DFT results

Cd1 Hg3 S5 Zn1 [R3m] was studied in DFT (r2SCAN) (remark: without LO-TO splitting), where its highest-frequency Γ mode without LO–TO splitting equals 322 1/cm. Br1 Cl3 Cs1 O1 Ta1 [P1] was studied in SevenNet-l3i5+D3(BJ) (machine-learned potential) (remark: without LO-TO splitting), where its highest-frequency Γ mode without LO–TO splitting equals 546 1/cm. Within PET-OMat-S (machine-learned potential), Ge4 La1 Ti2 [I4/mmm] (remark: without LO-TO splitting) is found to have a highest-frequency Γ mode without LO–TO splitting of 268 1/cm. Co3Ga [Fm-3m] was studied in DFT-PBEsol (remark: doubtful; without LO-TO splitting), where its highest-frequency Γ mode without LO–TO splitting equals 266 1/cm.